We ran HSE on a neutral platinum-on-indium antisite in InPdPtZr [F-43m, #216] (32 atoms per supercell, pure elements as reference) (remark: doubtful: it includes the strain energy of another functional's geometry) and found that its formation energy is 0.22 eV.
We ran r²SCAN on a neutral In-on-Ga antisite (next to 4 N) in In3Ga3N4As2 [Cm] (36-atom cell, from the pure elements) and found that its formation energy is -0.29 eV.
We ran MACE-MPA-0 (machine-learned potential) on a neutral ruthenium-on-nickel antisite in Al4NiPt2Ru [I4/mmm, #139] (32 atoms per supercell, pure elements as reference) and found that its formation energy is -0.34 eV.
We ran rev-vdW-DF2 on a neutral copper-on-gold antisite (12-fold site) in Sn2CuAu8 [Immm, #71] (33 atoms per supercell, pure elements as reference) (remark: doubtful: it includes the strain energy of another functional's geometry) and found that its formation energy is -0.14 eV.
When a neutral oxygen vacancy (site 2 of 3) in Al4CaSrO8 [Imm2, #44] (42 atoms per supercell, pure elements as reference) is calculated with HSE, the formation energy is 6.07 eV.
When a neutral Te vacancy (site 1 of 2) in Y8BTe4S3 [R-3m] (32-atom cell, from the pure elements) is calculated with GGA-PBEsol, the formation energy is 3.58 eV.
When a neutral Ir vacancy in Ru2IrSi3 [P4/mmm] (24-atom cell, from the pure elements) is calculated with PET-MAD-S 1.6 (machine-learned potential), the formation energy is 0.88 eV.
We ran PET-OMat-S (machine-learned potential) on a neutral tin-on-magnesium antisite in Sn2Mg [R32, #155] (Sn-rich case, periodic cell with 24 atoms) and found that its formation energy is 0.11 eV.
We ran SevenNet-l3i5 (machine-learned potential) on a neutral platinum interstitial in Au4Pt [I4/m, #87] (Pt-rich case, periodic cell with 30 atoms) and found that its formation energy is 3.14 eV.
When a neutral oxygen vacancy in Ba3NaSbO6 [R-3c, #167] (44 atoms per supercell, pure elements as reference) is calculated with r²SCAN, the formation energy is 4.54 eV.
We ran r²SCAN on a neutral magnesium vacancy in Ni4TiMg [F-43m, #216] (24 atoms per supercell, pure elements as reference) and found that its formation energy is 2.02 eV.
We ran GGA-PBEsol on a neutral copper vacancy in Al2CuNiCo [P3m1, #156] (30 atoms per supercell, pure elements as reference) and found that its formation energy is 1.87 eV.